Simulation summary

Within DFT (LDA), the (001) surface of PtS2 (Fd-3m) (5.0 Å thick layer) (remark: doubtful: it includes the strain energy of another functional's geometry) is found to have a specific surface energy of 0.9 J/m².

The (001) surface of BaPdSn (P213) (14.2 Å thick layer) was studied in DFT (PBEsol), where its specific surface energy equals 0.8 J/m².